Calculated properties

Calculations on the (001) surface of Tl2Pd3Se4 [Fmmm] (12.0 Å film) with vdW-DF2 yield an electron affinity of 4.39 eV.
With GGA-PBEsol, we obtain for an ordered SrS₀.₂Se₀.₈(100) slab [#139] (film thickness 8.7 Å) an electron affinity of 2.18 eV.
Calculations on the (001) surface of IrPTe [P21/c] (12.1 Å film) with TPSS yield an electron affinity of 4.52 eV.
Calculations on the (110) surface of NbSeI [F-43m] (9.4 Å film) with HSE03+SOC (remark: doubtful: this k-mesh is coarse for a metal) yield an electron affinity of 4.77 eV.
Calculations on a Ca₃N₂(11-20) slab [#164] (film thickness 9.6 Å) with HSE yield an electron affinity of 1.92 eV.
With HSE, we obtain for a PaCl₄(001) slab [#141] (film thickness 11.2 Å) an electron affinity of 4.03 eV.
Calculations on a Ga₂Al₅N₇(100) slab [#12] (film thickness 9.1 Å) with r²SCAN (remark: doubtful: the cells may differ in a second way, such as a distortion that only some of them made, so their differences needn't come from the stated change) yield an electron affinity of 2.64 eV.
Calculations on the (10-10) surface of RbNiBr3 [P63/mmc] (18.8 Å film) with WC (remark: not the ground state) yield an electron affinity of 3.86 eV.
With BEEF-vdW, we obtain for a Pb₂Sn₄S₃Se₃(10-10) slab [#164] (film thickness 10.8 Å) an electron affinity of 4.39 eV.
Calculations on the (100) surface of Al3PAs2 [C2] (5.9 Å film) with HISS yield an electron affinity of 4.91 eV.
With DFT-LDA, we obtain for an AgBi₂Se₃Cl(010) slab [#11] (film thickness 10.2 Å) an electron affinity of 4.35 eV.
With HSE06+D3, we obtain for a two-dimensional structure of HfZr₂S₆ [#148] (2-layer slab) an electron affinity of 5.07 eV.
Calculations on a δ-LiAlO₂(110) slab (film thickness 6.9 Å) with r²SCAN yield an electron affinity of 1.69 eV.
Calculations on an Al₂O₃(010) slab [#14] (film thickness 6.0 Å) with HSE yield an electron affinity of 3.17 eV. Experimentally, Al2O3 (phase not stated) has an electron affinity of 1.92 eV.
Calculations on a two-dimensional structure of CaSn₂S₅ [#59] (2-layer slab) with rVV10 yield an electron affinity of 5.34 eV.
With GGA-PBEsol, we obtain for a BiAsSe(110) slab [#62] (film thickness 7.0 Å) an electron affinity of 4.35 eV.
With HSE, we obtain for a SrB₂C₂(100) slab [#140] (film thickness 10.8 Å) an electron affinity of 3.01 eV.
With HSE, we obtain for a MgZn₃SSe₃(010) slab [#8] (film thickness 10.0 Å) an electron affinity of 3.31 eV.
With vdW-DF3-opt2, we obtain for a BiNbO₄(001) slab [#88] (film thickness 8.4 Å) an electron affinity of 4.45 eV.
Calculations on a KNaTeBr₆(11-20) slab [#149] (film thickness 11.0 Å) with r²SCAN yield an electron affinity of 5.19 eV.
Calculations on a LaRuSbO₆(11-20) slab [#149] (film thickness 5.3 Å) with HSE yield an electron affinity of 5.10 eV.
With GGA-PBEsol, we obtain for a sheet of BiSbSeTe2 an electron affinity of 4.46 eV.
With PBEsol+D3(BJ), we obtain for a Mg₂GeSiO₆(010) slab [#14] (film thickness 5.0 Å) an electron affinity of 3.15 eV.
With DFT-LDA, we obtain for a two-dimensional structure of LuOBr [#166] (1-layer) an electron affinity of 3.69 eV.